DFT results

4H-silicon carbide, Al-on-Si substitution next to a Mg-on-Si substitution, 4H polytype, charge -1, spin 1, on the hexagonal site of Si and the quasi-cubic site of Si, about Cs symmetry, nucleus: C with 3 Si at 1.86 to 1.87 Å and 1 Mg at 2.15 Å, 3.55 Å from the atom with the most spin; HSE; A_iso(¹³C): 22.3 MHz; ¹³C anisotropic hyperfine parameter b (A∥ = a + 2b): 24.2 MHz; N↑ − N↓ in the atom's Voronoi cell: 0.512 electrons; Ns↑ − Ns↓ in the atom's PAW sphere: 0.016 electrons; l = 1 component of the spin population in the atom's PAW sphere: 0.276 electrons